Computed values

Q: What does r²SCAN+rVV10 give for Cu2GaAlTe4 (I-4)?
A: The lattice thermal conductivity in its best direction at 300 K by the Boltzmann equation in r2SCAN is 12.32 W/(m K).

Q: What does DFT-r2SCAN give for scheelite-type SrMoO4?
A: The lattice thermal conductivity in its best direction at 300 K by the Boltzmann equation in r2SCAN is 3.88 W/(m K).

Task: estimate the r²SCAN+rVV10 result for monoclinic Ba5CrN5 (C2/m).
Answer: lattice thermal conductivity in its best direction at 300 K by the Boltzmann equation in r2SCAN 3.62 W/(m K)

Q: What does DFT-r2SCAN give for Ga4As3P (P-43m)?
A: The lattice thermal conductivity in its best direction at 300 K by the Boltzmann equation in r2SCAN is 38.24 W/(m K).

Q: What does DFT-r2SCAN give for ferroelectric LiNbO3?
A: The lattice thermal conductivity in its best direction at 300 K by the Boltzmann equation in r2SCAN is 5.54 W/(m K).

Q: What does DFT-r2SCAN give for beta-HfB2O5?
A: The lattice thermal conductivity in its best direction at 300 K by the Boltzmann equation in r2SCAN is 15.22 W/(m K).

Task: estimate the DFT-r2SCAN result for cubic Sr2OsH6 (Fm-3m).
Answer: lattice thermal conductivity in its best direction at 300 K by the Boltzmann equation in r2SCAN 13.80 W/(m K)

Q: What does DFT-r2SCAN give for tetragonal Hg2SiSe4 (I-42m)?
A: The lattice thermal conductivity in its best direction at 300 K by the Boltzmann equation in r2SCAN is 0.68 W/(m K).

Task: estimate the DFT-r2SCAN result for monoclinic Na3Zn2SbO6 (C2/m) (temperature: 300).
Answer: lattice thermal conductivity in its best direction at 300 K by the Boltzmann equation in r2SCAN 5.70 W/(m K), mean lattice thermal conductivity with one isotope of each element at 300 K by the Boltzmann equation in r2SCAN 5.15 W/(m K), share of the heat-carrying phonons' scattering that is by four-phonon collisions at 300 K by the Boltzmann equation in r2SCAN 8.4 %, free path beyond which half of the heat is carried at 300 K by the Boltzmann equation in r2SCAN 24.4 nm, lattice thermal conductivity along a at 300 K by the Boltzmann equation in r2SCAN 5.69 W/(m K) and lattice thermal conductivity along b at 300 K by the Boltzmann equation in r2SCAN 5.52 W/(m K)

Task: estimate the r²SCAN+rVV10 result for monoclinic Mg2CdTe3 (Cc).
Answer: lattice thermal conductivity in its best direction at 300 K by the Boltzmann equation in r2SCAN 4.84 W/(m K)

Task: estimate the DFT-r2SCAN result for orthorhombic AgMgInSe3 (C2221) (temperature: 300).
Answer: lattice thermal conductivity in its best direction at 300 K by the Boltzmann equation in r2SCAN 1.41 W/(m K), mean lattice thermal conductivity with one isotope of each element at 300 K by the Boltzmann equation in r2SCAN 1.16 W/(m K), share of the heat-carrying phonons' scattering that is by four-phonon collisions at 300 K by the Boltzmann equation in r2SCAN 33.1 %, free path beyond which half of the heat is carried at 300 K by the Boltzmann equation in r2SCAN 46.7 nm, lattice thermal conductivity along a at 300 K by the Boltzmann equation in r2SCAN 0.89 W/(m K) and lattice thermal conductivity along b at 300 K by the Boltzmann equation in r2SCAN 1.14 W/(m K)

Task: estimate the DFT-r2SCAN result for InSiO3 (P-31m).
Answer: lattice thermal conductivity in its best direction at 300 K by the Boltzmann equation in r2SCAN 28.91 W/(m K)

Q: What does r²SCAN+rVV10 give for rhombohedral Bi2Te2S (R-3m)?
A: The lattice thermal conductivity in its best direction at 300 K by the Boltzmann equation in r2SCAN is 2.88 W/(m K).

Q: What does DFT-r2SCAN give for α-quartz-type BPO4?
A: The lattice thermal conductivity in its best direction at 300 K by the Boltzmann equation in r2SCAN is 21.67 W/(m K).

Task: estimate the DFT-r2SCAN result for chalcopyrite CdSnP2.
Answer: lattice thermal conductivity in its best direction at 300 K by the Boltzmann equation in r2SCAN 17.47 W/(m K)

Q: What does r²SCAN+rVV10 give for tetragonal BeCdGe2P4 (I-4)?
A: The lattice thermal conductivity in its best direction at 300 K by the Boltzmann equation in r2SCAN is 21.68 W/(m K).